Computed values

formula & symmetry & case & theory & remark & result \\
\hline
K4GeSe4 & P-43n & Se on Ge's site, site 2a at 0 0 0 & r2SCAN+rVV10 with HSE06 band edges & - & emission width at 300 K (hole capture at charge -1) 0.54 eV \\
bismuth(V) fluoride (BiF$_{5}$) & #87 & neutral fluorine monovacancy, Wyckoff site 8h, x = 0.1, y = 0.3, z = 0, fluorine-rich growth & r2SCAN+rVV10 & - & unrelaxed formation energy 2.20 eV; change of net moment 1 μB \\
alpha-trisilicon tetranitride & - & nitrogen monovacancy, Wyck. 2a, frac. coords. 0 0 0.29 & r2SCAN with HSE06 band edges & - & unpaired electrons (charge +1) 0.00; unpaired electrons (charge 0) 1; unpaired electrons (charge -1) 0.00; unpaired electrons (charge -2) 1; unpaired electrons (charge -3) 0.00 \\
O8 P2 Sr1 Ti1(20$\bar{1}$) surface & #15 & half a plane of SrO$_{2}$ termination above 2 O, from the bulk band edges & HSE06 hybrid DFT & - & ionization potential 8.8 eV \\
Ba1 Bi2 Mg2(103) surface & #139 & Mg termination above Bi, from the bulk band edges & r2SCAN+rVV10 & - & electron affinity 3.1 eV \\
Ag1 F6 Ti1(001) surface & #2 & half a plane of Ag termination above 2 F, from the bulk band edges & r2SCAN meta-GGA & - & ionization potential 9.3 eV \\
ordered BaSe$_{0.5}$S$_{0.5}$ & #166 & nitrogen incorporated on the selenium sublattice & HSE06 hybrid DFT & - & transition level above valence band (+1/0) 1.07 eV; transition level below conduction band (+1/0) 1.84 eV; transition level above valence band (0/-1) 1.90 eV; transition level below conduction band (0/-1) 1.00 eV \\
alpha-strontium carbodiimide & - & manganese incorporated on the strontium sublattice & r2SCAN with HSE06 band edges & further charges may be stable & transition level above valence band (+2/+1) 0.53 eV; transition level below conduction band (+2/+1) 4.30 eV; transition level above valence band (+1/0) 1.31 eV; transition level below conduction band (+1/0) 3.52 eV; transition level above valence band (0/-2) 4.79 eV; transition level below conduction band (0/-2) 0.04 eV \\
As1 B1 Ba3 O3 & #194 & oxygen-on-arsenic antisite defect & r2SCAN with HSE06 band edges & - & unpaired electrons (charge +1) 0.00; unpaired electrons (charge 0) 1; unpaired electrons (charge -1) 0.00 \\
Se4 V3 & #12 & copper dissolved at low concentration & r2SCAN meta-GGA & it replaces V; with a chemical potential of -1.92 eV for the replaced atom & heat of solution from its element 0.22 eV \\
Be2 Te3 Zn1(101) surface & #9 & Te termination above ZnBe$_{2}$Te, from the bulk band edges & r2SCAN meta-GGA & - & electron affinity 3.0 eV \\
ordered Hg$_{0.5}$Cd$_{0.5}$Te(010) surface & #31 & HgTe termination above HgTe, from the bulk band edges & r2SCAN+rVV10 & - & electron affinity 4.9 eV \\
As2 Ga2 Sr1 & #10 & tin incorporated on the arsenic sublattice, Wyckoff position 2n (0.26, 0.5, 0.53), chemical-potential limit that minimizes the defect formation energy & r2SCAN with HSE06 band edges & - & formation energy with Fermi level in mid gap 0.47 eV \\
Cd3 Se1 Te2(010) surface & #9 & Cd$_{2}$TeSe termination above Cd, from the bulk band edges & HSE06 hybrid DFT & - & electron affinity 4.4 eV \\
La4Al2O9 & P21/c & Mg on Al's site, site 4e at 0.15 0.19 0.62 & r2SCAN with HSE06 band edges & further charges may be stable & zero phonon line (electron capture at charge 0) 4.51 eV; relaxation energy (electron capture at charge 0) 1.33 eV; mean phonon energy (electron capture at charge 0) 51 meV; lower bound on the Huang Rhys factor (electron capture at charge 0) 26.0; classical barrier to nonradiative capture (electron capture at charge 0) 1.91 eV; emission peak if radiative (electron capture at charge 0) 3.19 eV \\
NiMn$_{0.5}$Cu$_{0.5}$F$_{6}$ & #148 & statistically disordered mixed crystal & r2SCAN+U & - & mean sizes of spin moments in atomic spheres (Ni) 1.92 μB; mean sizes of spin moments in atomic spheres (Cu) 1.14 μB; mean sizes of spin moments in atomic spheres (Mn) 2.55 μB; mean sizes of spin moments in atomic spheres (F) 0.05 μB \\
magnesium germanium nitride (MgGeN$_{2}$) & #8 & magnesium monovacancy, 2a site at x = 0.25, y = 0, z = 0.75, in equilibrium with the competing phases the host would decompose into & r2SCAN with HSE06 band edges & further charges may be stable & formation energy with Fermi level at valence band top (charge +2) 5.06 eV; formation energy with Fermi level at valence band top (charge +1) 5.51 eV; formation energy with Fermi level at valence band top (charge 0) 5.48 eV; formation energy with Fermi level at valence band top (charge -1) 6.33 eV; formation energy with Fermi level at valence band top (charge -2) 8.15 eV \\
C1 In1 Mn3 & #221 & - & r2SCAN meta-GGA & - & magnetic moment 0.0 μB/atom \\
ordered Mg$_{0.125}$Zn$_{0.875}$O & #156 & oxygen monovacancy, 1b position, (x, y, z) = (1/3, 2/3, 0.88), growth chemical potentials giving the defect its lowest E$_{form}$ & r2SCAN with HSE06 band edges & further charges may be stable & formation energy with Fermi level at valence band top (charge +2) -2.43 eV; formation energy with Fermi level at valence band top (charge +1) -0.59 eV; formation energy with Fermi level at valence band top (charge 0) 0.79 eV \\
Pd1 Te4 Ti1 & #10 & - & r2SCAN+rVV10 & - & site moments (Pd) 0.04 μB; site moments (Ti) 0.14 μB \\
ordered Hf$_{0.5}$Zr$_{0.5}$O$_{2}$ & #7 & fluorine-vacancy pair (F$_{O}$–V$_{Zr}$), alloy in an ordered configuration & HSE06 hybrid DFT & F_O–v_Zr can rearrange into a lower defect & metastable transition level above valence band (-1/-2) 1.97 eV; metastable transition level below conduction band (-1/-2) 3.61 eV; metastable transition level above valence band (-2/-3) 1.43 eV; metastable transition level below conduction band (-2/-3) 4.15 eV \\
N2 Sr2 Zn1 & #139 & zinc monovacancy & HSE06 hybrid DFT & further charges may be stable & transition level above valence band (+3/+2) 0.27 eV; transition level below conduction band (+3/+2) 1.41 eV; transition level above valence band (+2/+1) 0.91 eV; transition level below conduction band (+2/+1) 0.77 eV \\
I6 Sn2 Sr1 & #12 & - & r2SCAN+rVV10 & - & volume 42 Å³/atom \\
Ho1 Tl3(110) surface & #221 & 2 Tl termination above HoTl & r2SCAN meta-GGA & - & work function 3.8 eV \\